Task: estimate the r2SCAN+rVV10 shifted to the HSE06 gap result for Rb2Sr2US6 (C2/m).
Answer: index of refraction at 589 nm almost perpendicular to the ab-plane 2.16, index of refraction at 589 nm along a principal axis tilted 7° from a 2.27 and index of refraction for b-polarized light (589 nm) 2.30

Task: estimate the r2SCAN+rVV10 result for Rb₂MgPu₂S₆ (C2/m).
Answer: VBM-referenced center of mass of the occupied S 3p partial DOS -1.92 eV

Task: estimate the r2SCAN meta-GGA result for NiPd₂Cu₂ (C2/m).
Answer: normalized volume derivative of the magnetic moment, (V/M)(dM/dV) 1.18 and hydrostatic bulk modulus 174 GPa

Q: What does r2SCAN+rVV10 give for Sc₄C₂F₃ (P3̄m1)?
A: The average QTAIM atomic volume of Sc is 9.9 Å3, the average QTAIM atomic volume of C is 16.6 Å3 and the average QTAIM atomic volume of F is 14.4 Å3.

Q: What does r2SCAN meta-GGA give for C15 CaNi2 (Fd-3m)?
A: The imaginary part of the dielectric constant due to interband transitions at 0.5 eV is 59, the imaginary part of the dielectric constant due to interband transitions at 0.75 eV is 55, the imaginary part of the dielectric constant due to interband transitions at 1 eV is 47, the imaginary part of the dielectric constant due to interband transitions at 1.25 eV is 30, the imaginary part of the dielectric constant due to interband transitions at 1.5 eV is 25 and the imaginary part of the dielectric constant due to interband transitions at 2 eV is 16.

Task: estimate the r2SCAN+U+rVV10 shifted to the HSE06 gap result for Bi₃Mn₄O₁₂(NO₃) (P312).
Answer: calculated absorption onset relative to the band gap 0.26 eV, energy at which direct absorption first reaches 10 per micrometre 3.04 eV, α_direct at λ = 589 nm 0.00 per μm and η_max of an ideal 0.5 μm thick solar cell (direct transitions only) 9.7 %

Q: What does r2SCAN shifted to the HSE06 gap give for CaMg(SO₄)₂ (P3̄m1)?
A: The static index of refraction (electronic only) is 1.59, the clamped-ion dielectric permittivity ε(∞) is 2.53, the index of refraction at 589 nm is 1.60, the long-wavelength birefringence is 0.005, the refractive-index anisotropy at 589 nm is 0.005 and the constringence is 83.

Task: estimate the r2SCAN+rVV10 result for CaZrSe₃ (P6₃/mmc).
Answer: αs (opaque sample) 68 %, VLT (10 nm film) 43 %, width of the hyperbolic frequency range 0.00 eV and mean interband ε″ (800–2500 nm) 7.2

Q: What does r2SCAN shifted to the HSE06 gap + SOC give for Ba₂GeBi₂ (P2₁/c)?
A: The calculated absorption onset relative to the band gap is 0.39 eV, the energy at which direct absorption first reaches 10 per micrometre is 1.14 eV, the α_direct at λ = 589 nm is 38 per μm and the η_max of an ideal 0.5 μm thick solar cell (direct transitions only) is 5.1 %.

Task: estimate the r2SCAN meta-GGA result for Ti₃Al₄C₆ (R3̄m).
Answer: second-order elastic constant C11 408 GPa, second-order elastic constant C12 153 GPa, second-order elastic constant C13 88.7 GPa, second-order elastic constant C33 397 GPa, second-order elastic constant C44 137 GPa and second-order elastic constant C14 -15.0 GPa

Task: estimate the r2SCAN+rVV10 result for TaSe₄At (P1̄).
Answer: average QTAIM atomic volume of Ta 12.7 Å3, average QTAIM atomic volume of Se 28.0 Å3 and average QTAIM atomic volume of At 46.1 Å3

Q: What does HSE06 hybrid DFT give for CdSnF₆ (R3̄)?
A: The calculated bandgap energy is 6.25 eV.